DFT results

MACE-MPA-0 (machine-learned potential) run on BrCl₂CsPb [P4/mmm] (remark: doubtful: the cell and its end members may not have kept one structure) finished: excess enthalpy over a mechanical mixture of Pm3̄m CsPbBr₃ and Pm3̄m CsPbCl₃ = 1.251 meV per atom
r2SCAN+D3(BJ) run on BrCl₅Cs₂Pb₂ [I4/mmm] (remark: doubtful: it includes the strain energy of another functional's geometry) finished: excess enthalpy over a mechanical mixture of Pm3̄m CsPbBr₃ and Pm3̄m CsPbCl₃ = 1.660 meV per atom